Relaxed structures from a DFT study of the step O-H* + SiMe3(NC4H8) → O-SiMe2(NC4H8)* + CH4 on α-cristobalite SiO2(101) with 4.9 single silanols per nm²

They can include metastable forms, forms that only their symmetry keeps from distorting, and reference structures, such as a clean host or a free molecule. Many lattices were held, and may come from another functional. Learned potentials proposed many of the starting structures, and made any amorphous part.

A slab (6 C, 29 H, 1 N, 64 O and 33 Si atoms), relaxed in r2SCAN+rVV10 with the first 40 atoms held:
133
Lattice="12.8567 0 0 -2.0524 12.6918 0 0 0 22" pbc="T T F"
H 7.08 2.814 4.75
H 3.353 5.987 4.75
H -0.375 9.16 4.75
H 8.755 12.333 4.75
H 1.73 0.184 5.224
H 10.859 3.357 5.224
H 7.132 6.53 5.224
H 3.405 9.703 5.224
O 5.86 1.102 6.082
Si 6.589 2.542 6.105
O 2.133 4.275 6.082
Si 2.862 5.715 6.105
O 11.262 7.448 6.082
Si -0.866 8.888 6.105
O 7.535 10.621 6.082
Si 8.264 12.061 6.105
O 9.266 0.518 6.524
O 5.539 3.691 6.524
O 1.812 6.864 6.524
O 10.942 10.037 6.524
Si 2.254 0.294 6.593
O 0 2.816 6.648
Si 11.383 3.467 6.593
O 9.129 5.989 6.648
Si 7.656 6.64 6.593
O 5.402 9.162 6.648
Si 3.929 9.813 6.593
O 1.675 12.335 6.648
O 2.383 1.84 7.04
O 11.512 5.013 7.04
O 7.785 8.186 7.04
O 4.058 11.358 7.04
Si 5.232 0.017 7.095
Si 1.505 3.19 7.095
Si 10.634 6.363 7.095
Si 6.907 9.536 7.095
O 7.806 2.577 7.164
O 4.078 5.75 7.164
O 0.351 8.923 7.164
O 9.48 12.096 7.164
Si 9.107 1.721 7.6
O 10.409 2.677 7.615
Si 5.377 4.888 7.605
O 6.679 5.846 7.617
Si 1.652 8.069 7.611
O 2.958 9.018 7.615
Si 10.776 11.238 7.6
O -0.774 12.19 7.618
O 5.288 0.658 8.569
O 1.532 3.827 8.577
O 10.662 7.007 8.573
O 6.907 10.164 8.582
O 8.928 1.15 9.101
O 5.178 4.285 9.092
O 1.465 7.55 9.135
O 10.527 10.67 9.091
O 1.759 11.657 9.924
Si 4.589 0.386 9.992
O 0.057 2.17 9.986
Si 0.862 3.577 10.018
O 9.159 5.365 9.967
Si 9.972 6.767 10.006
Si 6.255 9.948 10.04
O 5.472 8.529 10.062
O 3.55 1.591 10.283
O 8.968 7.985 10.338
O -0.139 4.8 10.355
O 5.254 11.171 10.369
Si 9.391 1.388 10.634
Si 5.634 4.494 10.633
Si 11.044 10.868 10.612
Si 1.911 7.756 10.683
O -0.34 10.242 10.763
O 10.852 0.765 10.914
O 7.119 3.912 10.892
O 3.377 7.139 10.947
O 9.521 2.96 10.991
O 5.724 6.063 10.985
O -1.684 12.433 11.003
O 5.722 0.419 11.147
Si 12.406 1.126 11.127
Si 8.66 4.321 11.109
O 11.122 6.759 11.145
O 2.006 9.309 11.134
O 7.438 9.981 11.145
Si 1.173 10.702 11.109
O 2.017 3.562 11.154
Si 4.94 7.462 11.169
Si 3.335 2.671 11.472
Si -0.398 5.918 11.499
Si 8.743 9.098 11.496
Si 5.024 12.296 11.512
O 8.317 0.643 11.581
O 4.599 3.68 11.581
O 0.849 6.942 11.604
O 10.024 10.083 11.597
O 1.264 11.547 12.482
O -0.198 1.808 12.591
O 8.89 5.015 12.571
O 5.185 8.043 12.665
H 3.16 0.887 12.784
H 0.718 1.773 12.901
O 3.029 1.852 12.85
H 9.803 4.986 12.895
O -0.737 5.183 12.916
H 6.103 8.221 12.914
O 8.398 8.358 12.908
O 4.847 11.573 12.935
H -0.393 4.29 13.037
H 8.694 7.445 13.008
H 1.901 11.276 13.258
H 3.197 9.053 13.628
H 0.79 8.936 13.752
H 5.258 1.281 14.2
C 2.746 9.434 14.545
N 2.742 10.915 14.544
Si 4.288 11.757 14.464
H 6.963 1.426 14.633
C 1.271 9.062 14.725
C 6.048 0.858 14.829
H -0.16 10.699 14.906
H 1.163 8.118 15.262
H 5.755 9.949 15.269
H 3.339 9.056 15.392
C 0.655 10.26 15.484
H 1.481 12.309 15.531
C 5.531 10.97 15.59
C 1.805 11.27 15.632
H 6.468 11.534 15.573
H 5.772 1.026 15.874
H 0.255 9.978 16.459
H 5.183 10.932 16.626
H 2.288 11.158 16.615

A slab (6 C, 29 H, 1 N, 64 O and 33 Si atoms), relaxed in rev-vdW-DF2 with the first 40 atoms held:
133
Lattice="12.8567 0 0 -2.0524 12.6918 0 0 0 22" pbc="T T F"
H 7.08 2.814 4.75
H 3.353 5.987 4.75
H -0.375 9.16 4.75
H 8.755 12.333 4.75
H 1.73 0.184 5.224
H 10.859 3.357 5.224
H 7.132 6.53 5.224
H 3.405 9.703 5.224
O 5.86 1.102 6.082
Si 6.589 2.542 6.105
O 2.133 4.275 6.082
Si 2.862 5.715 6.105
O 11.262 7.448 6.082
Si -0.866 8.888 6.105
O 7.535 10.621 6.082
Si 8.264 12.061 6.105
O 9.266 0.518 6.524
O 5.539 3.691 6.524
O 1.812 6.864 6.524
O 10.942 10.037 6.524
Si 2.254 0.294 6.593
O 0 2.816 6.648
Si 11.383 3.467 6.593
O 9.129 5.989 6.648
Si 7.656 6.64 6.593
O 5.402 9.162 6.648
Si 3.929 9.813 6.593
O 1.675 12.335 6.648
O 2.383 1.84 7.04
O 11.512 5.013 7.04
O 7.785 8.186 7.04
O 4.058 11.358 7.04
Si 5.232 0.017 7.095
Si 1.505 3.19 7.095
Si 10.634 6.363 7.095
Si 6.907 9.536 7.095
O 7.806 2.577 7.164
O 4.078 5.75 7.164
O 0.351 8.923 7.164
O 9.48 12.096 7.164
Si 9.108 1.716 7.622
O 10.418 2.678 7.647
Si 5.378 4.883 7.627
O 6.688 5.847 7.649
Si 1.653 8.064 7.634
O 2.968 9.019 7.647
Si 10.777 11.233 7.623
O -0.765 12.19 7.649
O 5.294 0.667 8.581
O 1.535 3.838 8.588
O 10.664 7.016 8.585
O 6.908 10.172 8.595
O 8.915 1.135 9.131
O 5.164 4.268 9.122
O 10.512 10.657 9.122
O 1.449 7.533 9.165
O 1.765 11.637 9.94
Si 4.582 0.387 10.009
O 0.06 2.151 10.004
Si 0.853 3.579 10.036
O 9.156 5.35 9.987
Si 9.961 6.771 10.024
O 5.475 8.511 10.086
Si 6.246 9.951 10.061
O 3.518 1.59 10.29
O -0.174 4.799 10.365
O 8.933 7.987 10.35
O 5.22 11.172 10.384
Si 9.402 1.367 10.672
Si 5.643 4.466 10.672
Si 1.918 7.73 10.723
Si 11.054 10.842 10.651
O -0.327 10.186 10.787
O 10.865 0.709 10.943
O 7.131 3.851 10.921
O 9.569 2.945 11.039
O 5.772 6.042 11.035
O 3.386 7.079 10.97
Si 1.186 10.682 11.146
O -1.639 12.414 11.054
O 5.71 0.446 11.187
Si 12.422 1.106 11.167
O 2.007 3.589 11.191
Si 8.673 4.301 11.15
O 11.11 6.787 11.183
Si 4.952 7.438 11.211
O 2.046 9.289 11.189
O 7.428 10.013 11.184
Si 3.315 2.66 11.508
Si -0.419 5.909 11.537
Si 8.724 9.093 11.536
O 8.321 0.633 11.641
O 4.602 3.657 11.641
Si 5.008 12.292 11.553
O 0.851 6.922 11.666
O 10.03 10.063 11.659
O 1.263 11.548 12.523
O -0.193 1.805 12.64
O 8.89 5.01 12.623
O 5.179 8.029 12.719
H 3.118 0.84 12.801
O 2.978 1.816 12.882
H 9.814 4.98 12.949
O 8.348 8.334 12.947
H 0.737 1.769 12.951
O -0.789 5.153 12.953
H 8.648 7.409 13.04
H 6.109 8.197 12.976
O 4.82 11.553 12.979
H -0.45 4.243 13.062
H 1.893 11.264 13.324
H 3.188 9.035 13.712
H 0.769 8.879 13.843
H 5.221 1.301 14.238
Si 4.27 11.768 14.524
H 6.946 1.453 14.647
C 2.73 9.426 14.632
N 2.714 10.913 14.613
C 1.253 9.042 14.819
C 6.026 0.884 14.865
H -0.193 10.687 14.945
H 1.156 8.105 15.387
H 5.753 9.961 15.354
H 3.331 9.061 15.49
C 0.62 10.256 15.549
H 6.469 11.566 15.629
H 1.439 12.318 15.595
C 5.527 10.995 15.662
C 1.769 11.272 15.7
H 5.765 1.064 15.92
H 0.199 9.987 16.529
H 5.179 10.975 16.708
H 2.252 11.162 16.694

A slab (6 C, 29 H, 1 N, 64 O and 33 Si atoms), relaxed in PBEsol with the first 40 atoms held:
133
Lattice="12.8567 0 0 -2.0524 12.6918 0 0 0 22" pbc="T T F"
H 7.08 2.814 4.75
H 3.353 5.987 4.75
H -0.375 9.16 4.75
H 8.755 12.333 4.75
H 1.73 0.184 5.224
H 10.859 3.357 5.224
H 7.132 6.53 5.224
H 3.405 9.703 5.224
O 5.86 1.102 6.082
Si 6.589 2.542 6.105
O 2.133 4.275 6.082
Si 2.862 5.715 6.105
O 11.262 7.448 6.082
Si -0.866 8.888 6.105
O 7.535 10.621 6.082
Si 8.264 12.061 6.105
O 9.266 0.518 6.524
O 5.539 3.691 6.524
O 1.812 6.864 6.524
O 10.942 10.037 6.524
Si 2.254 0.294 6.593
O 0 2.816 6.648
Si 11.383 3.467 6.593
O 9.129 5.989 6.648
Si 7.656 6.64 6.593
O 5.402 9.162 6.648
Si 3.929 9.813 6.593
O 1.675 12.335 6.648
O 2.383 1.84 7.04
O 11.512 5.013 7.04
O 7.785 8.186 7.04
O 4.058 11.358 7.04
Si 5.232 0.017 7.095
Si 1.505 3.19 7.095
Si 10.634 6.363 7.095
Si 6.907 9.536 7.095
O 7.806 2.577 7.164
O 4.078 5.75 7.164
O 0.351 8.923 7.164
O 9.48 12.096 7.164
Si 9.111 1.72 7.616
O 10.416 2.68 7.636
Si 5.379 4.886 7.622
O 6.685 5.849 7.637
Si 1.654 8.067 7.631
O 2.967 9.018 7.635
Si 10.778 11.236 7.619
O -0.766 12.19 7.638
O 5.291 0.646 8.584
O 1.537 3.829 8.586
O 10.67 7.007 8.582
O 6.887 10.16 8.598
O 8.937 1.164 9.134
O 5.183 4.281 9.121
O 10.523 10.683 9.125
O 1.461 7.567 9.172
Si 4.582 0.379 10.012
O 0.054 2.155 9.996
Si 0.857 3.573 10.03
O 9.123 5.37 9.967
Si 9.957 6.769 10.011
O 1.756 11.641 9.969
O 5.442 8.53 10.101
Si 6.24 9.95 10.071
O 3.53 1.592 10.273
O -0.161 4.797 10.349
O 8.95 8 10.321
O 5.241 11.182 10.422
Si 9.389 1.418 10.679
Si 5.618 4.49 10.68
Si 1.885 7.762 10.74
Si 11.027 10.871 10.664
O -0.352 10.242 10.833
O 10.848 0.789 11
O 9.527 2.993 11.049
O 7.109 3.918 10.979
O 5.702 6.063 11.041
O 3.352 7.138 11.027
O -1.697 12.435 11.084
O 5.712 0.449 11.181
Si 12.412 1.15 11.188
O 2.007 3.577 11.181
Si 8.654 4.355 11.16
O 11.096 6.762 11.171
Si 4.922 7.472 11.235
O 1.985 9.31 11.232
O 7.425 9.99 11.183
Si 1.161 10.721 11.192
Si 3.312 2.648 11.492
Si -0.428 5.895 11.52
Si 8.724 9.078 11.521
O 8.309 0.675 11.633
O 4.587 3.654 11.631
Si 5.014 12.32 11.563
O 0.82 6.926 11.657
O 10.008 10.07 11.653
O -0.148 1.875 12.634
O 8.925 5.093 12.606
O 1.269 11.592 12.556
O 5.201 8.052 12.733
H 3.104 0.809 12.758
O 2.961 1.791 12.85
H 0.801 1.839 12.897
O -0.805 5.122 12.921
H 9.868 5.061 12.888
O 8.358 8.285 12.912
H -0.499 4.194 12.989
H 8.627 7.343 12.95
H 6.146 8.204 12.951
O 4.833 11.63 13.014
H 1.909 11.301 13.39
H 3.212 9.097 13.748
H 0.804 8.886 13.96
H 5.148 1.362 14.217
Si 4.243 11.863 14.535
N 2.694 10.982 14.607
H 6.862 1.559 14.667
C 2.765 9.504 14.669
C 5.952 0.965 14.862
C 1.318 9.076 14.917
H -0.189 10.656 15.088
H 5.738 10.095 15.418
H 1.272 8.141 15.498
H 3.409 9.193 15.518
H 1.409 12.366 15.594
C 0.676 10.273 15.652
C 5.46 11.117 15.725
C 1.783 11.336 15.717
H 6.383 11.721 15.752
H 5.663 1.134 15.914
H 0.321 10.011 16.662
H 2.316 11.28 16.691
H 5.057 11.074 16.752
